DFT results

Q: What does r²SCAN give for PtAlO2 in R-3m?
A: The Al-site V<sub>zz</sub> is 0.94 ×10²¹ V/m², the aluminum electric field gradient (EFG) asymmetry parameter is 0.00, the magnitude of e²qQ/h at the Al site is 3.34 MHz, the Al NQR frequency ν<sub>NQR</sub> (highest line) is 1.00 MHz, the O-site V<sub>zz</sub> is 6.87 ×10²¹ V/m² and the oxygen electric field gradient (EFG) asymmetry parameter is 0.00.

Task: estimate the r²SCAN+rVV10 result for C<sub>6</sub>H<sub>8</sub>CuIN<sub>2</sub> in P2<sub>1</sub>/c, no. 14.
Answer: Cu-site V<sub>zz</sub> -4.89 ×10²¹ V/m², copper electric field gradient (EFG) asymmetry parameter 0.60, magnitude of e²qQ/h at the Cu site 26.0 MHz, Cu NQR frequency ν<sub>NQR</sub> (highest line) 13.8 MHz, I-site V<sub>zz</sub> 26.8 ×10²¹ V/m² and iodine electric field gradient (EFG) asymmetry parameter 0.98

Q: What does r²SCAN give for Y<sub>3</sub>Mg<sub>3</sub>CuZnAl in P-6, no. 174?
A: The Cu-site V<sub>zz</sub> is 0.65 ×10²¹ V/m², the copper electric field gradient (EFG) asymmetry parameter is 0.00, the magnitude of e²qQ/h at the Cu site is 3.46 MHz, the Cu NQR frequency ν<sub>NQR</sub> (highest line) is 1.73 MHz, the Zn-site V<sub>zz</sub> is 0.46 ×10²¹ V/m² and the zinc electric field gradient (EFG) asymmetry parameter is 0.00.

Q: What does r²SCAN give for hafnium iridium selenide (Hf<sub>6</sub>IrSe<sub>2</sub>) in P-62m, no. 189?
A: The Se-site V<sub>zz</sub> is -6.31 ×10²¹ V/m² and the selenium electric field gradient (EFG) asymmetry parameter is 0.00.

Q: What does r²SCAN+U give for strontium chromium hafnium oxide (Sr<sub>3</sub>Cr<sub>2</sub>HfO<sub>9</sub>) in C2, no. 5?
A: The Cr-site V<sub>zz</sub> is -6.79 ×10²¹ V/m², the chromium electric field gradient (EFG) asymmetry parameter is 0.22, the magnitude of e²qQ/h at the Cr site is 24.6 MHz, the Cr NQR frequency ν<sub>NQR</sub> (highest line) is 12.4 MHz, the Hf-site V<sub>zz</sub> is 3.95 ×10²¹ V/m² and the hafnium electric field gradient (EFG) asymmetry parameter is 0.97.

Task: estimate the r²SCAN result for zirconium nickel aluminum antimonide (Zr<sub>2</sub>Ni<sub>4</sub>AlSb) in P-3m1, no. 164.
Answer: Zr-site V<sub>zz</sub> -4.53 ×10²¹ V/m², zirconium electric field gradient (EFG) asymmetry parameter 0.00, magnitude of e²qQ/h at the Zr site 19.3 MHz, Zr NQR frequency ν<sub>NQR</sub> (highest line) 5.78 MHz, Al-site V<sub>zz</sub> 4.36 ×10²¹ V/m² and aluminum electric field gradient (EFG) asymmetry parameter 0.00

Task: estimate the r²SCAN result for Li3Sr2US6 in C2/m.
Answer: Sr-site V<sub>zz</sub> 2.61 ×10²¹ V/m², strontium electric field gradient (EFG) asymmetry parameter 0.51, magnitude of e²qQ/h at the Sr site 19.3 MHz and Sr NQR frequency ν<sub>NQR</sub> (highest line) 3.14 MHz

Task: estimate the r²SCAN result for the Mo-Ga-Al compound Mo<sub>2</sub>Ga<sub>3</sub>Al<sub>4</sub> in C2/m, no. 12.
Answer: Mo-site V<sub>zz</sub> -11.4 ×10²¹ V/m², molybdenum electric field gradient (EFG) asymmetry parameter 0.41, magnitude of e²qQ/h at the Mo site 6.06 MHz and Mo NQR frequency ν<sub>NQR</sub> (highest line) 1.76 MHz

Task: estimate the r²SCAN result for the Zr-Ni-In-Bi compound Zr<sub>2</sub>Ni<sub>2</sub>InBi in I-42d, no. 122.
Answer: Bi-site V<sub>zz</sub> 6.79 ×10²¹ V/m², bismuth electric field gradient (EFG) asymmetry parameter 0.00, magnitude of e²qQ/h at the Bi site 69.3 MHz and Bi NQR frequency ν<sub>NQR</sub> (highest line) 11.5 MHz

Q: What does r²SCAN give for scandium manganese boride (ScMn<sub>2</sub>B<sub>6</sub>) in Immm, no. 71?
A: The Sc-site V<sub>zz</sub> is -1.94 ×10²¹ V/m², the scandium electric field gradient (EFG) asymmetry parameter is 0.16, the magnitude of e²qQ/h at the Sc site is 10.3 MHz, the Sc NQR frequency ν<sub>NQR</sub> (highest line) is 2.21 MHz, the Mn-site V<sub>zz</sub> is -2.74 ×10²¹ V/m² and the manganese electric field gradient (EFG) asymmetry parameter is 0.70.

Task: estimate the r²SCAN result for the Cr-Co-Ir compound CrCo<sub>5</sub>Ir<sub>6</sub> in Immm, no. 71.
Answer: Cr-site V<sub>zz</sub> -1.72 ×10²¹ V/m², chromium electric field gradient (EFG) asymmetry parameter 0.28, magnitude of e²qQ/h at the Cr site 6.25 MHz and Cr NQR frequency ν<sub>NQR</sub> (highest line) 3.16 MHz

Q: What does r²SCAN give for Hf4CoAu in P4/mmm?
A: The Co-site V<sub>zz</sub> is -1.55 ×10²¹ V/m², the cobalt electric field gradient (EFG) asymmetry parameter is 0.00, the magnitude of e²qQ/h at the Co site is 15.7 MHz and the Co NQR frequency ν<sub>NQR</sub> (highest line) is 3.36 MHz.

Q: What does r²SCAN+rVV10 give for K2PbSnTe4 in I-42m?
A: The Sn-site V<sub>zz</sub> is -1.38 ×10²¹ V/m², the tin electric field gradient (EFG) asymmetry parameter is 0.00, the Te-site V<sub>zz</sub> is 44.7 ×10²¹ V/m² and the tellurium electric field gradient (EFG) asymmetry parameter is 0.67.

Q: What does r²SCAN give for Rb<sub>2</sub>Mo(IO<sub>3</sub>)<sub>6</sub> in R-3, no. 148?
A: The Rb-site V<sub>zz</sub> is 4.11 ×10²¹ V/m², the rubidium electric field gradient (EFG) asymmetry parameter is 0.00, the magnitude of e²qQ/h at the Rb site is 13.3 MHz, the Rb NQR frequency ν<sub>NQR</sub> (highest line) is 6.63 MHz, the Mo-site V<sub>zz</sub> is 14.5 ×10²¹ V/m² and the molybdenum electric field gradient (EFG) asymmetry parameter is 0.00.

Q: What does r²SCAN+rVV10 give for silver magnesium iodide (AgMgI<sub>3</sub>) in P-31m, no. 162?
A: The I-site V<sub>zz</sub> is -15.5 ×10²¹ V/m², the iodine electric field gradient (EFG) asymmetry parameter is 0.96, the magnitude of e²qQ/h at the I site is 257 MHz and the I NQR frequency ν<sub>NQR</sub> (highest line) is 68.5 MHz.

Q: What does r²SCAN give for the Ca-Ru-Ir-Ga compound CaRuIr<sub>2</sub>Ga<sub>4</sub> in R-3m, no. 166?
A: The Ca-site V<sub>zz</sub> is -0.53 ×10²¹ V/m², the calcium electric field gradient (EFG) asymmetry parameter is 0.00, the magnitude of e²qQ/h at the Ca site is 0.523 MHz, the Ca NQR frequency ν<sub>NQR</sub> (highest line) is 0.112 MHz, the Ru-site V<sub>zz</sub> is -2.62 ×10²¹ V/m² and the ruthenium electric field gradient (EFG) asymmetry parameter is 0.00.

Task: estimate the r²SCAN+U result for thallium lanthanum nickel oxide (TlLa<sub>2</sub>NiO<sub>6</sub>) in P2<sub>1</sub>/c, no. 14.
Answer: Tl-site V<sub>zz</sub> -21.5 ×10²¹ V/m², thallium electric field gradient (EFG) asymmetry parameter 0.23, La-site V<sub>zz</sub> -12.7 ×10²¹ V/m², lanthanum electric field gradient (EFG) asymmetry parameter 0.56, magnitude of e²qQ/h at the La site 63.4 MHz and La NQR frequency ν<sub>NQR</sub> (highest line) 13.1 MHz

Task: estimate the r²SCAN result for the Zr-Ir-Sn compound Zr<sub>2</sub>Ir<sub>5</sub>Sn in Pbam, no. 55.
Answer: Zr-site V<sub>zz</sub> -2.93 ×10²¹ V/m², zirconium electric field gradient (EFG) asymmetry parameter 0.18, magnitude of e²qQ/h at the Zr site 12.5 MHz, Zr NQR frequency ν<sub>NQR</sub> (highest line) 3.72 MHz, Sn-site V<sub>zz</sub> -5.70 ×10²¹ V/m² and tin electric field gradient (EFG) asymmetry parameter 0.71

Task: estimate the r²SCAN+rVV10 result for CsAuPSeS<sub>2</sub> in C2/m, no. 12.
Answer: Se-site V<sub>zz</sub> 50.7 ×10²¹ V/m², selenium electric field gradient (EFG) asymmetry parameter 0.18, S-site V<sub>zz</sub> 17.3 ×10²¹ V/m², sulfur electric field gradient (EFG) asymmetry parameter 0.95, magnitude of e²qQ/h at the S site 29.0 MHz and S NQR frequency ν<sub>NQR</sub> (highest line) 16.5 MHz

Task: estimate the r²SCAN+U result for Rb4AgNp3O12 in Im-3m.
Answer: Rb-site V<sub>zz</sub> 1.20 ×10²¹ V/m², rubidium electric field gradient (EFG) asymmetry parameter 0.00, magnitude of e²qQ/h at the Rb site 3.87 MHz, Rb NQR frequency ν<sub>NQR</sub> (highest line) 1.93 MHz and Ag-site V<sub>zz</sub> 0.00 ×10²¹ V/m²

Q: What does r²SCAN give for chromium nitride (Cr<sub>3</sub>N<sub>2</sub>) in R-3c, no. 167?
A: The Cr-site V<sub>zz</sub> is 2.20 ×10²¹ V/m², the chromium electric field gradient (EFG) asymmetry parameter is 0.84, the magnitude of e²qQ/h at the Cr site is 7.97 MHz, the Cr NQR frequency ν<sub>NQR</sub> (highest line) is 4.43 MHz, the N-site V<sub>zz</sub> is -0.58 ×10²¹ V/m² and the nitrogen electric field gradient (EFG) asymmetry parameter is 0.14.

Q: What does r²SCAN+U give for SrLaCoRuO<sub>6</sub> in Pc, no. 7?
A: The Sr-site V<sub>zz</sub> is -4.06 ×10²¹ V/m², the strontium electric field gradient (EFG) asymmetry parameter is 0.61, the magnitude of e²qQ/h at the Sr site is 29.9 MHz, the Sr NQR frequency ν<sub>NQR</sub> (highest line) is 4.83 MHz, the La-site V<sub>zz</sub> is -9.65 ×10²¹ V/m² and the lanthanum electric field gradient (EFG) asymmetry parameter is 0.45.

Q: What does r²SCAN+U give for magnesium vanadium oxide (MgV<sub>6</sub>O<sub>15</sub>) in Cm, no. 8?
A: The Mg-site V<sub>zz</sub> is -2.38 ×10²¹ V/m², the magnesium electric field gradient (EFG) asymmetry parameter is 0.30, the magnitude of e²qQ/h at the Mg site is 11.5 MHz and the Mg NQR frequency ν<sub>NQR</sub> (highest line) is 3.38 MHz.

Q: What does r²SCAN+rVV10 give for CsAuCl2 in P63/mmc?
A: The Cs-site V<sub>zz</sub> is 8.65 ×10²¹ V/m², the cesium electric field gradient (EFG) asymmetry parameter is 0.00, the magnitude of e²qQ/h at the Cs site is 0.717 MHz, the Cs NQR frequency ν<sub>NQR</sub> (highest line) is 0.154 MHz, the Cl-site V<sub>zz</sub> is 17.6 ×10²¹ V/m² and the chlorine electric field gradient (EFG) asymmetry parameter is 0.00.

Task: estimate the r²SCAN result for BaLaZn10 in Pmmm.
Answer: Ba-site V<sub>zz</sub> 3.23 ×10²¹ V/m², barium electric field gradient (EFG) asymmetry parameter 0.83, magnitude of e²qQ/h at the Ba site 18.4 MHz, Ba NQR frequency ν<sub>NQR</sub> (highest line) 10.2 MHz, La-site V<sub>zz</sub> 1.71 ×10²¹ V/m² and lanthanum electric field gradient (EFG) asymmetry parameter 0.31

Q: What does r²SCAN give for La4InN in Cmcm?
A: The In-site V<sub>zz</sub> is 9.10 ×10²¹ V/m², the indium electric field gradient (EFG) asymmetry parameter is 0.28, the magnitude of e²qQ/h at the In site is 170 MHz, the In NQR frequency ν<sub>NQR</sub> (highest line) is 28.1 MHz, the N-site V<sub>zz</sub> is 0.42 ×10²¹ V/m² and the nitrogen electric field gradient (EFG) asymmetry parameter is 0.61.

Q: What does r²SCAN+rVV10 give for sodium thallium gallium iodide (NaTlGaI<sub>3</sub>) in P2<sub>1</sub>/m, no. 11?
A: The Na-site V<sub>zz</sub> is -0.132 ×10²¹ V/m², the sodium electric field gradient (EFG) asymmetry parameter is 0.52, the magnitude of e²qQ/h at the Na site is 0.333 MHz, the Na NQR frequency ν<sub>NQR</sub> (highest line) is 0.174 MHz, the Tl-site V<sub>zz</sub> is 7.06 ×10²¹ V/m² and the thallium electric field gradient (EFG) asymmetry parameter is 0.98.

Task: estimate the r²SCAN result for yttrium gallium silicide (YGaSi) in Imma, no. 74.
Answer: Si-site V<sub>zz</sub> 2.14 ×10²¹ V/m² and silicon electric field gradient (EFG) asymmetry parameter 0.60

Q: What does r²SCAN+rVV10 give for KZrPS<sub>5</sub> in C2/m, no. 12?
A: The K-site V<sub>zz</sub> is -1.80 ×10²¹ V/m², the potassium electric field gradient (EFG) asymmetry parameter is 0.11, the magnitude of e²qQ/h at the K site is 2.62 MHz, the K NQR frequency ν<sub>NQR</sub> (highest line) is 1.31 MHz, the Zr-site V<sub>zz</sub> is 3.85 ×10²¹ V/m² and the zirconium electric field gradient (EFG) asymmetry parameter is 0.77.

Q: What does r²SCAN give for thallium cadmium scandium fluoride (TlCdScF<sub>6</sub>) in Imma, no. 74?
A: The Tl-site V<sub>zz</sub> is -17.0 ×10²¹ V/m², the thallium electric field gradient (EFG) asymmetry parameter is 0.08, the Cd-site V<sub>zz</sub> is 6.31 ×10²¹ V/m², the cadmium electric field gradient (EFG) asymmetry parameter is 0.81, the Sc-site V<sub>zz</sub> is 1.65 ×10²¹ V/m² and the scandium electric field gradient (EFG) asymmetry parameter is 0.85.

Q: What does r²SCAN give for ordered Mg<sub>0.5</sub>Cd<sub>0.5</sub>GeP<sub>2</sub> in I-4, no. 82?
A: The Mg-site V<sub>zz</sub> is 1.06 ×10²¹ V/m², the magnesium electric field gradient (EFG) asymmetry parameter is 0.00, the magnitude of e²qQ/h at the Mg site is 5.12 MHz, the Mg NQR frequency ν<sub>NQR</sub> (highest line) is 1.54 MHz, the Cd-site V<sub>zz</sub> is 4.96 ×10²¹ V/m² and the cadmium electric field gradient (EFG) asymmetry parameter is 0.00.

Task: estimate the r²SCAN result for the Ag-In compound Ag<sub>5</sub>In in Amm2, no. 38.
Answer: In-site V<sub>zz</sub> 2.32 ×10²¹ V/m², indium electric field gradient (EFG) asymmetry parameter 0.65, magnitude of e²qQ/h at the In site 43.3 MHz and In NQR frequency ν<sub>NQR</sub> (highest line) 6.97 MHz